Calculated properties

Ge2Se3Sn4Te3 in P3m1 by DFT (PBE) (remark: doubtful: the gap is so narrow that the bands may be crossed or inverted) -> theoretical Eg^dir 0.187 eV
HfZrSi2O8 in C222, -0.5% uniaxial strain along [100] by DFT (PBE) -> theoretical Eg^dir 3.618 eV
AlGa2InS6 in Cm, +1.5% uniaxial strain along [010] by HSE06@PBE -> theoretical Eg^dir 2.526 eV
YScGaN3 in Imm2, on the lattice of YScAlN3 by SCAN -> theoretical Eg^dir 1.976 eV
LiAgAu2I8 in P-1 by PBE+D3(BJ) (remark: doubtful: the gap is so narrow that the bands may be crossed or inverted) -> theoretical Eg^dir 0.317 eV
chalcopyrite copper aluminum diselenide by HSE06 hybrid DFT -> theoretical Eg^dir 2.270 eV [experiment: band gap 2.65 eV (chalcopyrite, 110 K, direct)]
ordered W0.5Mo0.5O3 in P4cc, +2% biaxial strain in the (110) plane by LAK -> theoretical Eg^dir 0.714 eV
MoS7TeW3, two-dimensional structure, +2.4% biaxial strain in its plane by revTPSS -> theoretical Eg^dir 1.364 eV